Simulation summary

monoclinic MoYN3 (P21/m, no. 11)
functional: vdW-DF-cx
calculated lowest direct bandgap: 1.329 eV

Ba4SrAu2O8 (I4/mmm), Na substituting for Ba, 1 in 12
functional: r2SCAN+D4
remark: doubtful: it includes the strain energy of another functional's geometry
substitution energy E_sub: 3.83 eV

orthorhombic B3P2As (Pmm2, no. 25)
functional: DFT-PBEsol
calculated largest spacing between adjacent energy levels near the Fermi level: 0.996 eV
calculated E_gap (HOMO-LUMO): 0.996 eV

(100)-oriented tetragonal WGaInO6 surface (P-421m, no. 113), slab thickness = 9.4 Å
functional: DFT-HSE06
IP: 8.55 eV

hexagonal Os2U (P63/mmc, no. 194)
functional: DFT-PBEsol
density of states within about 0.4 eV of the Fermi energy: 1.816 states/eV per atom

(100)-oriented orthorhombic Hg4MgSeTe4 surface (Imm2, no. 44), slab thickness = 6.8 Å
functional: AM05
E_surf: 0.23 J m-2

(100)-oriented tetragonal SnTiZr surface (I4/mmm, no. 139), slab thickness = 5.9 Å
functional: DFT-HSE06
calculated energy band gap: 0.00 eV

hexagonal Ca9TeSe2C9 (P-62m, no. 189)
functional: MGGAC
calculated energy band gap: 1.62 eV

monoclinic ScLiAs2O7 (C2, no. 5), H_i⁰, 33-atom supercell, elemental reference states
functional: DFT-r2SCAN
E_f: 1.04 eV

monoclinic ScY2La3Te6 (C2/m, no. 12), V_Te⁰ (next to 3 La, 2 Sc and 1 Y), 36-atom supercell, elemental reference states
functional: AM05
remark: doubtful: it includes the strain energy of another functional's geometry
E_f: 4.02 eV

cubic InAuNi4 (F-43m, no. 216), V_Ni⁰, 24 atoms per supercell
functional: PBEsol+SOC
density of states within about 0.4 eV of the Fermi energy: 1.084 states/eV per atom
maximum local spin moment: 0.237 μB
maximum on-site orbital magnetic moment (absolute value): 0.020 μB

AlCrTaC, slab model of the (10-10) surface, film thickness ~8 Å, plane indexed on the ordered lattice, Zr replacing the outermost Al atoms
functional: DFT-PBEsol
average distance from each atom to its closest neighbor: 2.143 angstrom
thickness d from the bottommost to the topmost atom: 6.667 angstrom
shortest interatomic distance between a substituted site and the remainder of the film: 2.456 angstrom

tetragonal CuY8Se7 (I4/mmm, no. 139), P_Se (site 2 of 2), substituted fraction x = 1/14
functional: HISS
density of states within about 0.4 eV of the Fermi energy: 0.352 states/eV per atom

monoclinic Nb2PdS6 (C2/m, no. 12), Mo_Nb, substituted fraction x = 1/6
functional: DFT-r2SCAN
density of states within about 0.4 eV of the Fermi energy: 0.186 states/eV per atom

InGa4As5 (Cm), neutral As vacancy (site 3 of 5), 30-atom cell, from the pure elements
functional: SevenNet-l3i5 (machine-learned potential)
E_f: 2.70 eV

rhombohedral RhPdSe3 (R-3, no. 148), He_i⁰, 30 atoms per supercell
functional: DFT-r2SCAN
density of states within about 0.4 eV of the Fermi energy: 0.506 states/eV per atom

cubic GaIn8Pt3 (Pm-3m, no. 221), In_Pt⁰, 24 atoms per supercell
functional: HSE03
density of states within about 0.4 eV of the Fermi energy: 0.277 states/eV per atom

cubic CuNiYMg (F-43m, no. 216)
functional: HISS+SOC
density of states within about 0.2 eV of the Fermi energy: 0.552 states/eV per atom
mean Fermi speed: 6.633 10⁵ m/s

trigonal Sn2TeS6 (P-31m, no. 162), 2D slab, 4L
functional: revTPSS
IP: 5.97 eV

orthorhombic NiCrCaP2 (F222, no. 22)
functional: PBEsol+DMFT
maximum PM-phase persistent d-shell moment: 0.581 μB
largest instantaneous d-electron local moment: 2.031 μB
quasiparticle mass enhancement: 1.406

orthorhombic Al9WNbTa (Fmm2, no. 42), Cd_Al (next to 8 Al, 2 Nb, 1 Ta and 1 W), substituted fraction x = 1/27
functional: r2SCAN+SOC
density of states within about 0.4 eV of the Fermi energy: 0.247 states/eV per atom

(110)-oriented tetragonal Zn5NbZr4 surface (P4/mmm, no. 123), slab thickness = 9.5 Å
functional: DFT-r2SCAN
work function: 4.17 eV

(11-20)-oriented rhombohedral PdBa2Se surface (R-3m, no. 166), slab thickness = 4.6 Å
functional: DFT-HSE06
IP: 3.41 eV

(001)-oriented orthorhombic AlBiO3 surface (Pcca, no. 54), slab thickness = 4.9 Å
functional: DFT-PBEsol
E_surf: 0.97 J m-2

monoclinic Zn3Cu2Au4 (C2/m, no. 12)
functional: DFT-r2SCAN
density of states within about 0.4 eV of the Fermi energy: 0.262 states/eV per atom
G_VRH: 27.34 GPa
VRH-averaged elastic modulus E: 76.93 GPa
νH: 0.407
longitudinal sound velocity vl (polycrystalline): 3.571 km s⁻¹
polycrystalline shear wave velocity: 1.415 km s⁻¹

In2PSb (Pm), neutral Sb interstitial, 24-atom cell, from the pure elements
functional: DFT-r2SCAN
E_f: 2.81 eV

ScZr3Ru4 (R-3m), Mg substituting for Sc, 1 in 4
functional: DFT-r2SCAN
density of states within about 0.4 eV of the Fermi energy: 0.304 states/eV per atom

triclinic Pb3MgTeS2Se (P1, no. 1)
functional: DFT-PBEsol
average distance between Te and its 6 nearest neighbours: 3.069 angstrom

IrRhCuSi (F-43m), Li substituting for Cu, 1 in 8
functional: DFT-HSE06
substitution energy E_sub: -1.51 eV

CaMg5Sn6 (C2/m), (010) surface, 21.5 Å film
functional: DFT-PBEsol
work function: 3.84 eV

Y7TaIr6Au2 (I4/mmm), middle pair
functional: HISS
density of states within about 0.4 eV of the Fermi energy: 0.454 states/eV per atom

AlB2-type ZrB2
functional: DFT-PBEsol
formation energy from the elements: -1.08 eV/atom
measured: formation enthalpy -78 kcal/mol (single crystal, 298.15 K)